Computed values

We ran PET-OMAD, anharmonic (SCPH), on a structure that the potential relaxed and DFT didn't on WMoB (space group #69) (temperature: 300) and found that its MLIP-based SCPH lowest static phonon frequency of the superlattice at 300 K is 20 cm⁻¹, its static ω of the softest cell-doubling phonon (T = 300 K, SCPH, ML potential) is 101 cm⁻¹, its anharmonicity measure σ including zero-point motion at 300 K from SCPH with a machine-learned potential is 0.16, its vibrational contribution to the free energy at 300 K by SCPH with a machine-learned force field (MLFF) is 15.2 meV atom⁻¹ and its degree of anharmonicity σ at 300 K from SCPH with a machine-learning interatomic potential, neglecting zero-point vibrations is 0.15. When Ca2Ge (space group Pnma) (temperature: 300) is calculated with PET-OMAD, anharmonic (SCPH), on a structure that the potential relaxed and DFT didn't, the MLIP-based SCPH lowest static phonon frequency of the superlattice at 300 K is 38 cm⁻¹, the static ω of the softest cell-doubling phonon (T = 300 K, SCPH, ML potential) is 45 cm⁻¹, the anharmonicity measure σ including zero-point motion at 300 K from SCPH with a machine-learned potential is 0.23, the vibrational contribution to the free energy at 300 K by SCPH with a machine-learned force field (MLFF) is -33.0 meV atom⁻¹, the dynamical stabilization temperature (SCPH, machine-learned potential) is 0.0 K and the degree of anharmonicity σ at 300 K from SCPH with a machine-learning interatomic potential, neglecting zero-point vibrations is 0.22. When BaSn3O4 (space group P-62c) (temperature: 300) is calculated with PET-MAD, anharmonic (SCPH), on a structure that the potential relaxed and DFT didn't, the MLIP-based SCPH lowest static phonon frequency of the superlattice at 300 K is 30 cm⁻¹, the static ω of the softest cell-doubling phonon (T = 300 K, SCPH, ML potential) is 30 cm⁻¹, the lowest static optical phonon frequency at Γ, if that mode is polar (SCPH, ML potential, 300 K) is 61 cm⁻¹, the anharmonicity measure σ including zero-point motion at 300 K from SCPH with a machine-learned potential is 0.24, the vibrational contribution to the free energy at 300 K by SCPH with a machine-learned force field (MLFF) is 1.4 meV atom⁻¹ and the dynamical stabilization temperature (SCPH, machine-learned potential) is 0.0 K.